DFT results

crystal & space group & method & remark & result \\
\hline
NbCo2Cu & Fm-3m & r2SCAN & - & a 5.798 Å; volumetric mass density 9.351 g/cm^3; nearest-neighbor distance averaged over all atoms 2.510 Å; shortest Nb–X distance (X in the first shell) 2.510 Å; maximum distance from Nb to its first-shell neighbors 2.510 Å \\
SnCa$_2$S$_3$ & Immm & optB86b-vdW & doubtful: the cell's symmetry or starting geometry may have kept it from a lower structure & conduction-band effective mass 0.22 m_0 \\
L12 Ni$_3$Ge & Pm-3m & rVV10 & - & lowest zone-center optical phonon frequency (negative if imaginary) 156.8 cm⁻¹ \\
W4TaN5 & P-6m2 & vdW-DF-C09 & - & atomic volume 10.3 Å³/atom \\